Computed values

r²SCAN predicts that Ru2Rh2Co5Pt in C2/m has a net magnetization of 1.25 μ_B/atom. SOGGA11 predicts that Co2FeNi6 in P-1 has a net magnetization of 1.04 μ_B/atom. HSE12s predicts that PrIrGe in Pnma has a net magnetization of 0.67 μ_B/atom. GGA-PBEsol predicts that MnRh5In4 (101) in P4/mmm (d_slab = 12.4 Å) has a net magnetization of 0.44 μ_B/atom.